When Pt3Bi2Se2 in I213 is calculated with r2SCAN meta-GGA, the pressure coefficient dω/dp of the highest optical phonon is 1.9 cm-1/GPa, the mode Grüneisen parameter γ of the highest optical phonon is 0.67, the min. Grüneisen γ (modes ≥ 50 cm-1) is 0.2 and the K0 is 78 GPa.
We ran r2SCAN+rVV10 on orthorhombic MgHg2S3 in Imm2 and found that its pressure coefficient dω/dp of the highest optical phonon is 12.0 cm-1/GPa, its mode Grüneisen parameter γ of the highest optical phonon is 2.06, its min. Grüneisen γ (modes ≥ 50 cm-1) is -2.5 and its K0 is 61 GPa.
When tetragonal EuFe2P2 in I4/mmm is calculated with r2SCAN meta-GGA (remark: In frozen waves, with the same functional and other k-points, the mode nearest to the one at 180 cm⁻¹ lies at 202, so that frequency is doubtful), the pressure coefficient dω/dp of the highest optical phonon is 6.5 cm-1/GPa, the mode Grüneisen parameter γ of the highest optical phonon is 1.10, the min. Grüneisen γ (modes ≥ 50 cm-1) is 0.66 and the K0 is 62 GPa.
We ran r2SCAN+rVV10 on Ag2HgGeSe2S2 in Fmm2 and found that its pressure coefficient dω/dp of the highest optical phonon is 7.6 cm-1/GPa, its mode Grüneisen parameter γ of the highest optical phonon is 1.27, its min. Grüneisen γ (modes ≥ 50 cm-1) is 0.0 and its K0 is 59 GPa.
When TaW3 in Fm-3m is calculated with r2SCAN meta-GGA, the pressure coefficient dω/dp of the highest optical phonon is 1.1 cm-1/GPa, the mode Grüneisen parameter γ of the highest optical phonon is 1.61, the min. Grüneisen γ (modes ≥ 50 cm-1) is 1.61 and the K0 is 291 GPa.
We ran r2SCAN+rVV10 on InSbS3 in Pnma and found that its pressure coefficient dω/dp of the highest optical phonon is -2.1 cm-1/GPa, its mode Grüneisen parameter γ of the highest optical phonon is -0.22, its min. Grüneisen γ (modes ≥ 50 cm-1) is -0.74 and its K0 is 33 GPa.
When cubic ScAu2In in Fm-3m is calculated with r2SCAN meta-GGA, the pressure coefficient dω/dp of the highest optical phonon is 4.2 cm-1/GPa, the mode Grüneisen parameter γ of the highest optical phonon is 2.70, the min. Grüneisen γ (modes ≥ 50 cm-1) is 2.7 and the K0 is 116 GPa.
When Hf7ZrO16 in I-4m2 is calculated with r2SCAN meta-GGA, the pressure coefficient dω/dp of the highest optical phonon is 2.3 cm-1/GPa, the mode Grüneisen parameter γ of the highest optical phonon is 0.61, the min. Grüneisen γ (modes ≥ 50 cm-1) is -4.16 and the K0 is 192 GPa.
When rhombohedral CaHgO2 in R-3m is calculated with r2SCAN meta-GGA, the pressure coefficient dω/dp of the highest optical phonon is 7.4 cm-1/GPa, the mode Grüneisen parameter γ of the highest optical phonon is 0.76, the min. Grüneisen γ (modes ≥ 50 cm-1) is 0.1 and the K0 is 69 GPa.
We ran r2SCAN meta-GGA on orthorhombic Mn2Fe3Al3 in Immm and found that its pressure coefficient dω/dp of the highest optical phonon is 4.6 cm-1/GPa, its mode Grüneisen parameter γ of the highest optical phonon is 1.38, its min. Grüneisen γ (modes ≥ 50 cm-1) is 1.1 and its K0 is 117 GPa.
When θ-dinickel silicide in P63/mmc is calculated with r2SCAN meta-GGA, the pressure coefficient dω/dp of the highest optical phonon is 3.0 cm-1/GPa, the mode Grüneisen parameter γ of the highest optical phonon is 1.62, the min. Grüneisen γ (modes ≥ 50 cm-1) is -0.7 and the K0 is 225 GPa. In experiments on Ni2Si (orthorhombic Pbnm, Pnma), the bulk modulus is 147 GPa (x-ray diffraction).
We ran r2SCAN meta-GGA on orthorhombic Cr2AlB2 in Cmmm and found that its pressure coefficient dω/dp of the highest optical phonon is 4.5 cm-1/GPa, its mode Grüneisen parameter γ of the highest optical phonon is 1.05, its min. Grüneisen γ (modes ≥ 50 cm-1) is 1.05 and its K0 is 205 GPa.